{"formula": "HgAl2SiP4", "sg": "I-42m", "xc": "hybrid DFT (HSE06)", "magnetic moment [μB per atom]": 0.00}
{"formula": "La2AgSi3", "sg": "P-6m2", "xc": "DFT (r2SCAN)", "cell volume per atom [Å^3/atom]": 22.8}